Simulation summary

formula & symmetry & method & remark & volume [Å³/atom] \\
\hline
Fe3 Mo1 O12 Sr4 & No. 229 & r²SCAN+U & - & 12.1 \\
Ag7 Pd5 Sr1 & No. 44 & r2SCAN & - & 18.1 \\
Ag2ZnZr2F14 & C2/m & r2SCAN & Its Ag is formally divalent, but has no moment here. Opposed spins weren't tried, and may lie lower and have a far wider gap, so this state and its values may be false & 14.4 \\
Ag17 Ba1 Ca1 & No. 160 & r2SCAN & - & 20.1 \\